Computed values

## LiHgBiF6 (P3)
vdW-DF3-opt1 results
formation energy: -2.3 eV per atom

## NaAgSe (P63/mmc)
GGA-PBEsol results
formation energy: -0.6 eV per atom